DFT (r2SCAN) predicts that aluminum-site potassium (K_Al) in ordered Ga0.25Al0.75P (P-43m) (alloy with ordered site occupancies) (remark: this charge state isn't settled) has a QTAIM charge of the K atom with the defect in the +1 charge state of 0.75 e.